Compound  System  Method  Work function φ [eV]
Ni₆Pd₂N  film, in (111) orientation,, with a thickness of about 8 Å, orientation given in the ordered crystal's own axes  DFT-PBEsol  5.3